At the MACE-MPA-0 (machine-learned potential) level, V<sub>3</sub>Te in Pm-3m shows a formation energy of 0.06 eV per atom.
At the rVV10 level, PtNiSe<sub>4</sub> in C2/m shows an incompressibility of 59 GPa.
At the HSE06 level, Li<sub>2</sub>HgSiS<sub>3</sub>Se in Cm shows a mean atomic volume of 21.4 Å3/atom.
According to LDA+SOC, CaLaS2 in P4/mmm has a DOS within ~0.2 eV of E<sub>F</sub> of 0.325 states/eV per atom and a ⟨v<sub>F</sub>⟩ of 7.062 10⁵ m/s.
At the PBEsol level, SrPtO<sub>3</sub> in Cmcm (remark: without LO-TO splitting) shows an ω<sub>max</sub>(Γ) of 622 cm^-1.
According to HSE06, Hf<sub>4</sub>NbMoC<sub>6</sub> in C2/m has a DOS within ~0.4 eV of E<sub>F</sub> of 0.204 states/eV per atom.
At the HSE06 level, Ta2VCrCo2 in C2/m shows a theoretical energy band gap of 0.00 eV.
According to HSE06, Sc2SbAsO6 in R3m (-1.6% biaxial strain in the (10-10) plane) has a theoretical energy band gap of 5.11 eV.